Computed values

r2SCAN+rVV10 predicts that a short-circuited Pt(001)/BaTiO$_3$(001)/Pt(001) capacitor with a tetragonal P4mm film (17 cation planes thick, ending in BaO, fcc Pt strained to fit the film, abrupt single-domain model, with La in place of all the outermost cations at its top interface, polarized away from the top interface, reached by spontaneous reversal from the opposite polarity, planes counted from the interface that the polarization points away from) (remark: not checked against measurements) has a N(E$_F$) in cation plane 13 of 2.6e-06 per eV per cation, a N(E$_F$) in cation plane 14 of 0.00066 per eV per cation, a N(E$_F$) in cation plane 15 of 0.00014 per eV per cation, a N(E$_F$) in cation plane 16 of 0.0093 per eV per cation and a N(E$_F$) in cation plane 17 of 0.011 per eV per cation.

r2SCAN+rVV10 gives a short-circuited V(001)/PbZr$_{0.5}$Ti$_{0.5}$O$_3$(001)/V(001) capacitor with a tetragonal P4mm film (17 cation planes thick, ending in PbO, ordered alloy, bcc V strained to fit the film, single domain, planes counted from the interface that the polarization points away from) (remark: not checked against measurements; the electrode is strained by up to 5.3%; an interface reacted) a N(E$_F$) in cation plane 13 of 0.00065 per eV per cation, a N(E$_F$) in cation plane 14 of 0.0015 per eV per cation, a N(E$_F$) in cation plane 15 of 0.017 per eV per cation, a N(E$_F$) in cation plane 16 of 0.043 per eV per cation and a N(E$_F$) in cation plane 17 of 0.30 per eV per cation.